Computed values

| crystal | system | method | remark | isotropic ¹⁷O hyperfine coupling [MHz] | principal ¹⁷O hyperfine value (smallest in size) [MHz] | principal ¹⁷O hyperfine value (middle in size) [MHz] | principal ¹⁷O hyperfine value (largest in size) [MHz] |
|---|---|---|---|---|---|---|---|
| amorphous indium zinc oxide with an atomic In:Zn ratio of 1:2 | O atom (neighbours Zn at 1.95 Å (which has 4 O), Zn at 1.95 Å (3 O), Zn at 2.07 Å (4 O), In at 2.09 Å (5 O); 2.42 Å from the defect) at interstitial H (charge 0; as H on metal; nearest metals Zn at 1.7 Å, Zn at 1.8 Å, In at 2.8 Å, Zn at 2.9 Å and Zn at 3.3 Å) | HSE06 on r2SCAN geometries | a learned potential made the glass; the structure isn't a minimum in HSE06; this form is never the stable one in HSE06 | -17.8 | -0.2 | -0.7 | -52.4 |
| InGaZnO4 in the amorphous phase | O atom (neighbours Ga at 1.88 Å (which has 4 O), Ga at 1.90 Å (4 O), In at 2.12 Å (5 O); 2.72 Å from the defect) at an O vacancy (charge +1; the missing O was bonded to 2 In and 2 Ga; nearest metals In at 2.0 Å, Ga at 2.1 Å, Ga at 2.3 Å, In at 2.6 Å and Zn at 2.9 Å) | LAK on r2SCAN geometries | not checked against measurements; a learned potential made the glass; it may ionize in a larger cell; this form is never the stable one in HSE06 | -129 | -116 | -116 | -154 |